Compound & Symmetry & Theory & Result \\
\hline
PdNi$_2$F$_8$ & C2/m, No. 12 & r2SCAN+U & mean Bader charge on nickel atoms 1.54 e; mean Bader charge on palladium atoms 1.91 e; mean Bader charge on fluorine atoms -0.62 e \\
C$_{26}$H$_{16}$CuN$_4$O$_4$ & P-1, No. 2 & r2SCAN+rVV10 & mean Bader charge on nitrogen atoms -1.30 e; mean Bader charge on hydrogen atoms 0.11 e; mean Bader charge on copper atoms 1.15 e; mean Bader charge on carbon atoms 0.28 e; mean Bader charge on oxygen atoms -1.23 e \\
RuOF$_3$ & P2$_1$2$_1$2$_1$, No. 19 & DFT (r2SCAN) & mean Bader charge on ruthenium atoms 2.37 e; mean Bader charge on oxygen atoms -0.74 e; mean Bader charge on fluorine atoms -0.55 e \\
Fr2RbNbTe4 & I-42m & r2SCAN+rVV10 & mean Bader charge on francium atoms 0.77 e; mean Bader charge on rubidium atoms 0.80 e; mean Bader charge on niobium atoms 1.39 e; mean Bader charge on tellurium atoms -0.94 e \\